Q: What does HSE06 give for CoFeCrScO6 in R3 (+2.25% [1-100]/[0001] shear strain)?
A: The net magnetic moment μ is 0.80 μB per atom.

Q: What does r²SCAN give for VCaO3 in Pm-3m (lattice parameters set to CaSnO3 values)?
A: The net magnetic moment μ is 0.20 μB per atom.

Task: estimate the LDA result for RuTiSrBaO6 in P4mm (remark: doubtful).
Answer: net magnetic moment μ 0.00 μB per atom

Task: estimate the r²SCAN result for CoMgGeO4 in Imma.
Answer: net magnetic moment μ 0.00 μB per atom